r²SCAN run on orthorhombic ScPdSi (scandium palladium silicide) (#62) finished: crystallographic density Dx = 6.01 g/cm³, energy above the convex hull of competing phases = -24 meV atom⁻¹, cohesion energy = 5.27 eV per atom, DOS at EF = 0.49 per eV per atom
r²SCAN run on orthorhombic intermetallic HoPdGa4 (#63) finished: crystallographic density Dx = 8.54 g/cm³, energy above the convex hull of competing phases = 29 meV atom⁻¹, DOS at EF = 0.25 per eV per atom
r²SCAN+U+rVV10 run on trigonal CoAs2O6 (#162) finished: crystallographic density Dx = 5.72 g/cm³, energy above the convex hull of competing phases = -82 meV atom⁻¹
r²SCAN+U run on triclinic Ni3Mo2O8(SeO3) (#2) finished: crystallographic density Dx = 5.16 g/cm³, energy above the convex hull of competing phases = -1 meV atom⁻¹
r²SCAN run on Co15GeB16 (Cm) finished: crystallographic density Dx = 7.57 g/cm³, energy above the convex hull of competing phases = 110 meV atom⁻¹, cohesion energy = 5.59 eV per atom, DOS at EF = 0.29 per eV per atom